| formula | space group | case | theory | remark | substitution energy E_sub [eV] |
|---|---|---|---|---|---|
| RbKFe2Se4 | C2 | Ni substituting for Fe (site 2 of 2), 1 in 8 | HSE06 | - | 1.06 |
| rhombohedral SnC | R-3m | substitutional lithium impurity at the tin site (Li_{Sn}), 1 in 14 | r2SCAN | - | -0.69 |
| orthorhombic AlB₂P₃ | Pmm2 | substitutional gallium impurity at the aluminum site (Ga_{Al}), 1 in 8 | HSE06 | doubtful: the cell isn't fully relaxed | 0.23 |
| tetragonal Ti₂IrSi₂ | P4/mbm | substitutional gold impurity at the iridium site (Au_{Ir}), 1 in 8 | HSE06 | - | 2.27 |
| rhombohedral Ta₃WO₆ | R3 | substitutional hafnium impurity at the tantalum site (Hf_{Ta}) (site 3 of 3), 1 in 12 | r2SCAN | doubtful: the cells may differ in a second way, such as a distortion that only some of them made, so their differences needn't come from the stated change | -2.67 |
| tetragonal MoNiCu₂ | P4mm | substitutional platinum impurity at the nickel site (Pt_{Ni}), 1 in 8 | PET-OMat-S (machine-learned potential) | - | -0.52 |
| wurtz-stannite Ag₂CdGeS₄ | - | substitutional lead impurity at the germanium site (Pb_{Ge}), 1 in 4 | HSE06 | - | 1.23 |
| monoclinic Ti₄Mo₂Si₅ | C2/c | substitutional gallium impurity at the silicon site (Ga_{Si}) (next to 4 Mo, 2 Si and 4 Ti), 1 in 20 | HSE06 | - | 0.71 |
| tetragonal La₂AgCu₄Ge₃ | P-4m2 | substitutional zinc impurity at the germanium site (Zn_{Ge}) (4-fold site), 1 in 12 | HSE06 | - | 0.43 |
| orthorhombic W₇Mo₅ | Cmmm | substitutional rhenium impurity at the tungsten site (Re_{W}) (site 2 of 3), 1 in 14 | r2SCAN | - | 0.06 |
| rhombohedral SnSb₂Te₄ | R-3m | substitutional mercury impurity at the antimony site (Hg_{Sb}), 1 in 8 | r2SCAN+rVV10 | - | 0.20 |
| B27-TiB | - | substitutional bromine impurity at the boron site (Br_{B}), 1 in 16 | PET-MAD-S 1.6 (machine-learned potential) | - | 3.71 |
| orthorhombic Y₂Pt₃PdGe₄ | C222 | substitutional silver impurity at the platinum site (Ag_{Pt}) (4-fold site), 1 in 9 | SevenNet-0 (machine-learned potential) | - | 1.16 |
| cubic TaCo₂ | Fd-3m | substitutional chromium impurity at the cobalt site (Cr_{Co}), 1 in 16 | optB88-vdW | doubtful: it includes the strain energy of another functional's geometry | 0.17 |
| cubic MgCo | Fd-3m | substitutional copper impurity at the cobalt site (Cu_{Co}) (site 1 of 2), 1 in 12 | SevenNet-l3i5 (machine-learned potential) | - | 0.72 |
| monoclinic Cd₂ZnSSe₂ | Pm | substitutional iodine impurity at the selenium site (I_{Se}) (site 3 of 4), 1 in 8 | HSE06 | - | 1.67 |